Computed values

- tetragonal Hf2Rh2Au [P4/mbm, No. 127]: DFT (r2SCAN) interband ε2 (3 eV) 14, interband ε2 (5 eV) 12
- triclinic LiNpSn2Cl8 [P-1, No. 2]: r2SCAN+rVV10 hole mass (at 16° from [110]) 8.4 m_e, hole mass (at 15° from [1−10]) 17 m_e
- AuSn2Te [R-3m]: r2SCAN+rVV10 reflectance (450 nm) 78 %, reflectance (550 nm) 80 %, reflectance (633 nm) 77 %, reflectance (650 nm) 77 %
- Ta2VS6 [Cm]: r2SCAN+rVV10 mean Bader charge (Ta) 1.95 e, mean Bader charge (V) 1.43 e, mean Bader charge (S) -0.89 e
- orthorhombic SrErCuS3 [Cmcm, No. 63]: hybrid DFT (HSE06) (remark: 4f levels left out) calculated band gap 2.25 eV
- orthorhombic Y2PdGe [Amm2, No. 38]: DFT (r2SCAN) resistivity times mean free path along worst axis 72.3 ×10⁻¹⁶ Ω m²
- tetragonal ordered CaPd2Ge0.5Si1.5 [P-4m2, No. 115]: DFT (r2SCAN) electrons per atom (filled shells, Pd 4d) 9.3, band centre from the Fermi level (filled shells, Pd 4d) -4.02 eV, electrons per atom (filled shells, Ge 4s) 1.5, band centre from the Fermi level (filled shells, Ge 4s) -8.89 eV, electrons per atom (filled shells, Ge 4p) 3.0, band centre from the Fermi level (filled shells, Ge 4p) -3.48 eV
- orthorhombic Ca3Mg2In2 [Immm, No. 71]: DFT (r2SCAN) nearest neighbours (Mg–Mg) 2.94 Å, nearest neighbours (Mg–In) 2.96 Å, nearest neighbours (Ca–Mg) 3.34 Å
- monoclinic Ge(BF4)2 [C2, No. 5]: r2SCAN+rVV10 shifted to the HSE06 gap refractive index at 589 nm (along b) 1.49, refractive index at 589 nm (at 55° from c) 1.51, refractive index at 589 nm (at 32° from a) 1.53
- orthorhombic Rb6H4S [Cmcm, No. 63]: r2SCAN+rVV10 formation energy -0.51 eV/atom
- Y5HfP6 [C2/m]: DFT (r2SCAN) formation energy -1.80 eV/atom
- monoclinic Sr2VCl6 [P21/c, No. 14]: r2SCAN+U+rVV10 volume 24.6 Å³/atom